DFT results

| formula | symmetry | case | theory | result |
|---|---|---|---|---|
| RhNiAl2 | P4/mmm | -3.6% biaxial strain in the (001) plane, other dimensions held | PET-OMat-S (machine-learned potential) | ΔE vs. the undeformed cell 42.43 meV per atom; avg. in-plane stress (+ = tension) -16.19 GPa |
| Al8P7N | R3m | - | r2SCAN | m_e* 0.38 m₀ |